Computed values

With r2SCAN+U+rVV10, we obtain for CsPb$_2$MnBr$_8$ (P$\bar{1}$) a mean Bader effective charge Q$_B$ of Cs of 0.86 e, a mean Bader effective charge Q$_B$ of Pb of 1.21 e, a mean Bader effective charge Q$_B$ of Mn of 1.40 e and a mean Bader effective charge Q$_B$ of Br of -0.58 e. Calculations on Rb$_3$AgHg$_2$Cl$_8$ (P$\bar{3}$m1) with HSE06 hybrid DFT yield a calculated E$_g$ (direct) of 2.64 eV, a calculated energy gap including spin-orbit interaction of 2.58 eV and a calculated min. direct gap (incl. SOC) of 2.58 eV.